Calculations on monoclinic Ag2TaSbO6 in C2/m with DFT-r2SCAN yield a static dielectric constant ε0 of 14.1.
With DFT-r2SCAN, we obtain for monoclinic Na2BaMgI6 in P21 a static dielectric constant ε0 of 10.3.
With r2SCAN+rVV10, we obtain for monoclinic Mg4(BH4)(BO3)2F in P2 a static dielectric constant ε0 of 3.8.
With r2SCAN+rVV10, we obtain for rhombohedral MgCN2 in R-3m a static dielectric constant ε0 of 7.9.
With r2SCAN+rVV10, we obtain for BiHg3SeS3Br in P63mc a static dielectric constant ε0 of 16.2.
With DFT-r2SCAN, we obtain for monoclinic MgSiO3 in C2/m a static dielectric constant ε0 of 7.2. As measured, MgSiO3 (phase not stated) has a static permittivity of 6 (ceramic, at 1 MHz).